Formula  Symmetry  System  Functional  Remark  me* [m0]
Br6Ge2Pb  C2/m  2D slab, 3L  r2SCAN+rVV10  -  0.31
BMg3N3  P63/m  -  WC  -  0.32
MgCdTi2N4  Pc  -  r²SCAN  -  1.33
Al2AsInSb2  Imm2  -  HSE  -  0.09
AlGaSSe  P3m1  2D slab, 4L  rVV10  -  0.50
Br2O2Pb4S  C2/m  2D slab, 2L  rVV10  -  0.28
Al2Se5  C2/m  sheet, 1 layer  r²SCAN  -  0.31
Zn2AgF5  Cmcm  -  GGA-PBEsol  -  0.44
Cl3FH2Na2  Pm  -  DFT-LDA  -  0.45
Al3GaIn2N12Sc6  P-1  -  r2SCAN+rVV10  doubtful  0.50
Ge3O8Sn5  Pmm2  -  DFT-LDA  doubtful: the gap is so narrow that the bands may be inverted  0.25
Ag6Al2Ga4S7Se5  P1  -  r²SCAN  -  0.17
Ta3NbSn2O12  P1  -  r2SCAN+D3(BJ)  doubtful  1.83
Lu2MoWN6  R3  -  DFT-LDA  -  0.57
H4Lu3O4ScSe4  Cm  -  mBJ  -  1.88
tolovkite (IrSbS)  P213  -  GGA-PBEsol  -  0.64
Mg2BrI3  Pm  -  rVV10  -  0.25
Be6Hg2MgTe12Zn3  Cm  -  r²SCAN  doubtful  0.39
Au2F8Sn  P-1  2D slab, layer number N = 1  r2SCAN+D3(BJ)  doubtful  2.57
Bi5S2SbTe7  Cm  -  rVV10  -  0.12
Sb2Si2O7  C2/m  -  GGA-PBEsol  doubtful: it relaxed to a cell whose proportions differ from the given one's by over 8%  0.67
Br6Cs2MnSr  P-3m1  -  r²SCAN  -  1.88
CaCd2Cs2S4  C2/m  -  MS1  -  0.33
HfTi2SiO8  Cmm2  -  GGA-PBEsol  -  1.26
Ge2Se6Sn  C2/c  -  PBEsol+D3(BJ)  -  0.31
Ba2CaF6  Immm  -  optB88-vdW  -  0.50
F8Sn2Zr  C2/m  -  rVV10  doubtful  1.20
S6Sb4Se2Si  R3m  -  GGA-PBEsol  doubtful  0.28
Cl6Cs2Sn  P-3m1  -  DFT-LDA  -  0.73
SeTeTlY  P-6m2  -  r2SCAN+rVV10  doubtful  0.41
Ga4SSe2Te  Pm  -  HSE06+D3(BJ)  -  0.26
HgSe2Zn  I-42d  -  HLE16  -  0.11